Calculated properties

HISS predicts that a Sb_{Al} center in α-Al2O3 (μ_tot(q = -1) = 1 μB, μ_tot(q = -2) = 0 μB) (remark: such barriers missed their lab check, and real ones can be far lower) has a classical activation energy for electron capture at charge -1, from the CC diagram of 0.01 eV and a Marcus electron-capture barrier, q = -1 of 0.01 eV.

transition-state theory on HSE06-D3(BJ)//r2SCAN+rVV10 gives the etch step (*N)2(*NH)Si(NH2) + HF(g) + NH3(g) → (*N)(*NH)SiF(NH2) + *NH + NH3(g) (HF breaking the Si-N back bond (to *N), with NH3 as the proton's relay) on β-Si3N4(0001) with 6.0 NH2 and 6.0 NH per nm² (1.50 nm² cell) (remark: r2SCAN+rVV10 missed its lab check on barriers) a log10 of the rate constant (s⁻¹) from the adsorbed state at 25 °C of -19.8, a log10 of the rate constant (s⁻¹) from the adsorbed state at 250 °C of -6.1 and a log10 of the rate constant (s⁻¹) from the adsorbed state at 600 °C of 1.3.

B2GP-PLYP-D3(BJ)//ωB97X-D3(BJ) predicts that the gas-phase dissociative electron attachment e⁻ + GeH3(NMe2) → GeH3⁻ + NMe2 (remark: not checked against measurements) has an Eth (thermochemical, 0 K) of 1.54 eV.

HSE06 predicts that O-site F in amorphous In-Ga mixed oxide ([In]:[Ga] = 1:1) (O site with bonds to Ga (1.88, 1.93 Å) and In (2.17 Å) before defect formation, εF at the CBM, μ = ½E(F2) and ½E(O2)) (remark: a learned potential made the glass; not checked against measurements; one site in one model; includes a lasting rearrangement of the glass) has a defect formation energy, q = +1 of -1.15 eV and a defect formation energy, q = -1 of 1.13 eV.

LAK on r2SCAN geometries gives an O atom (bonded to 1 In and 2 Ga at 1.85 to 2.05 Å) in a-In–Ga–Zn–O with cation ratio In:Ga:Zn = 2:2:1 (pristine, quenched model 4) (remark: such values missed their lab check; a learned potential made the glass) a ¹⁷O NMR quadrupolar coupling parameter C_Q of 6.51 MHz.

DD-r2SCAN predicts that a Sc_{i} center in Si (lowest-energy configuration for each charge state) (remark: the spin is unsure) has an Ω_rel at q = 0 of 11.3 Å³, a strain derivative of the formation energy in charge state 0 under tensile biaxial strain in the (001) plane of -88 meV/% and a strain derivative of the defect formation energy under uniaxial tension along [110], charge state 0 of -41 meV/%.

r2SCAN-D4//ωB97X-D3(BJ) predicts that gaseous NiF3⁺ (quintet, cation of: nickel trifluoride) (remark: the triplet is spin-contaminated, so the true gap may differ much; a ground state's spin is unsure) has a quintet-to-triplet electronic energy change of 0.10 eV.

r2SCAN gives a Zn atom (bonded to 5 O; 3.98 Å from the defect) at an O vacancy (charge 0; the missing O was bonded to 2 In and 2 Zn; nearest metals Zn at 1.8 Å, In at 1.9 Å, Zn at 2.2 Å, In at 2.5 Å and In at 2.9 Å) in amorphous In-Ga-Zn oxide (In:Ga:Zn = 2:1:2) (remark: not checked against measurements; a learned potential made the glass; it may ionize in a larger cell; with the core hole its sign may differ) an initial-state zinc 1s core-electron binding energy minus its mean value in the film without defects of -0.38 eV and an initial-state ΔBE(Zn 1s) vs. the same atom without the defect of -0.01 eV.

RPBE ΔSCF on r2SCAN+rVV10 geometries gives a Cl atom (bonded to Si) of intact adsorbed Si(nPr)Cl3 on clean (0001) surface of ruthenium (surface coverage 0.99 nm⁻²) (remark: its lab check passed, but had no case like this; at best metastable, as a reacted form is lower; the hole is probably overscreened in this small cell; a charge-transfer final state, so the main line may lie higher) an EB(Cl 2p3/2) (EF = 0, calibrated to one experimental line) of 200.54 eV.

binary-encounter-Bethe (BEB) theory on Hartree-Fock orbitals with an ωB97M-V threshold predicts that gaseous Me-amd (name: the neutral radical of the N,N'-dimethylacetamidinato ligand) (remark: not checked against measurements) has a kiz (Maxwellian, Te = 2 eV) of 2.2e-16 m³/s, a kiz (Maxwellian, Te = 3 eV) of 1.9e-15 m³/s, a kiz (Maxwellian, Te = 5 eV) of 1.4e-14 m³/s and a kiz (Maxwellian, Te = 10 eV) of 8.2e-14 m³/s.

r2SCAN predicts that V_O near the a-SiO2/a-InGaZnO4 interface (6.4 Å into the amorphous InGaZnO4 from interface 1, total charge 0, reaction: the O vacancy + H2 → 2 H on its cations) (remark: one path at one site in one model; may include a change elsewhere in the stack; not checked against measurements) has a reverse reaction barrier of 1.26 eV.

r2SCAN predicts that an O atom (bonded to 3 Ga; 2.60 Å from the defect) at an O vacancy holding one H (charge -1; as H on metal; the missing O was bonded to 2 Ga and 2 Zn; nearest metals Ga at 1.1 Å, Ga at 1.7 Å, Zn at 2.5 Å, Ga at 3.2 Å and Zn at 3.4 Å) in amorphous Ga-Zn-O with Ga:Zn = 2:1 (remark: such values missed their lab check; a learned potential made the glass; metals trap two of the electrons, and in HSE06 such forms are almost never as stable as charge +1; includes a lasting rearrangement of the glass) has a ¹⁷O NMR quadrupolar coupling parameter C_Q of 5.38 MHz and a η (EFG) of 0.43.

TASK on r2SCAN geometries gives Bi-substituted 3C-SiC (F-43m) at a doping level of 1.5×10²¹ atoms/cm³ (3.12% of C lattice positions) (periodic dopants in charge state q = 0, undoped lattice parameters from r2SCAN, w/o SOC) (remark: not checked against measurements) a Fermi energy measured from the bottom of the conduction band in the dopant-free host with as many added electrons and a uniform neutralizing background of 0.691 eV.

rev-vdW-DF2 predicts that the reaction Ir(Cp)* → Ir(cyclo[CCHCHCHCH])* + H* on Si-terminated IrSi(011) (axes b < a < c) (remark: this method missed its lab check) has a forward barrier Ea,fwd, referenced to the adsorbed reactant of 1.57 eV.

B2GP-PLYP-D3(BJ)//ωB97X-D3(BJ) predicts that the gas-phase dissociative electron attachment e⁻ + Se(vinyl)2 → Se(vinyl) + C2H3⁻ (remark: not checked against measurements) has an Eth (thermochemical, 0 K) of 2.43 eV.

B2GP-PLYP-D3(BJ)//ωB97X-D3(BJ) gives gaseous MoBr (name: molybdenum monobromide) (remark: not checked against measurements) a vertical electron affinity (VEA) of 1.02 eV, an adiabatic electron affinity (AEA) of 1.20 eV and an anion vertical electron detachment energy (VEDE) of 1.35 eV.

collision-limit rate theory on PW6B95-D3(BJ)//ωB97X-D3(BJ) gives the vapor-phase conversion of NiCl2 and BH3 into NiHCl and BH2Cl by exchange of ligands (remark: not checked against measurements; no saddle was found, and the real rate may be far lower; the pair may be trapped as a complex) a log10 of an upper limit on the rate constant (cm³ molecule⁻¹ s⁻¹) at 100 °C in the high-pressure limit of -14.3, a log10 of an upper limit on the rate constant (cm³ molecule⁻¹ s⁻¹) at 200 °C in the high-pressure limit of -12.9, a log10 of an upper limit on the rate constant (cm³ molecule⁻¹ s⁻¹) at 300 °C in the high-pressure limit of -11.9 and a log10 of an upper limit on the rate constant (cm³ molecule⁻¹ s⁻¹) at 400 °C in the high-pressure limit of -11.2.

ωB97M-V//ωB97X-D3(BJ) predicts that electron-impact ion-pair formation from gas-phase SbH2F giving SbHF⁺ and H⁻ (remark: not checked against measurements) has an Eth (thermochemical, 0 K) of 10.62 eV.

a collision-limit estimate on ωB97M-V//PBE0-D3(BJ) predicts that the gas-phase reaction InH2(OEt) → InH(OEt) + H (remark: not checked against measurements) has a log10(k∞,max/s⁻¹) at 200 °C of -16.0, a log10(k∞,max/s⁻¹) at 300 °C of -10.3 and a log10(k∞,max/s⁻¹) at 400 °C of -6.3.

LAK on r2SCAN geometries gives an In atom (bonded to 5 O at 2.03 to 2.20 Å) in amorphous InGaZnO4 of low density (4.75 g/cm³) (defect-free, quenched sample 2) (remark: such values missed their lab check, which had only other elements; a learned potential made the glass) an indium-115 quadrupolar coupling C_Q of -274 MHz.

scalar-relativistic LDA predicts that an isolated system of one neutral beryllium atom and one neutral nickel atom (lowest unrestricted SCF solution located) (remark: unlike r2SCAN's) has a net number of unpaired spins at a separation of 0.2 Å of 0.00, a net number of unpaired spins at a separation of 0.25 Å of 0.00, a net number of unpaired spins at a separation of 0.3 Å of 0.00, a net number of unpaired spins at a separation of 0.35 Å of 0.00, a net number of unpaired spins at a separation of 0.4 Å of 0.00 and a net number of unpaired spins at a separation of 0.45 Å of 0.00.

HSE06-D3(BJ)//r2SCAN+rVV10 predicts that the etch reaction ScF3(s) + 2 CH3OH(g) → ScF(OCH3)2(g) + 2 HF(g) of bulk ScF3 in Pm-3m (remark: only r2SCAN+rVV10 has a lab check's verdict) has an overall reaction energy per removed atom of 4.66 eV.

PBEsol predicts that Si-substituted rutile TiO2 (1 Si_Ti per 8-f.u. cell) (C2 phase, (001) thin film with +2% in-plane biaxial strain, axes as in undistorted rutile, a ≤ b) (remark: not checked against measurements; functionals disagree on how polar it is; the cell is polar, so this may be a frozen ferroelectric's response; undoped rutile TiO2 comes out much too soft; includes local shifts around the defects) has a P_ionic from formal oxidation states of 5.0 μC cm⁻².

PBEsol gives HfO2 in the tetragonal P42/nmc structure with Ca replacing 3.12% of the cations, charge-balanced by vacancies on 1.56% of the O sites (-1% biaxial strain relative to the polar phase's (001) plane, lowest-energy orientation for this phase, one Hf31CaO63 SQS cell) (remark: the same calculation in r2SCAN+rVV10 missed its lab check; linear only in small fields; functionals disagree widely) a one third of the trace of the static dielectric tensor at fixed strain of 71.9, a clamped out-of-plane static dielectric constant with the c axis lying in the film plane of 107.1, a lowest principal low-frequency permittivity at constant strain, electronic plus ionic of 19.7, an ε2^S (static, ε1^S ≤ ε2^S ≤ ε3^S, principal values) of 88.6 and a greatest principal value of the static relative permittivity tensor at zero strain change of 107.4.